Calculated properties

With r2SCAN+D4, we obtain for C2HCl5 (Pnma) a m_e* of 1.78 m_e.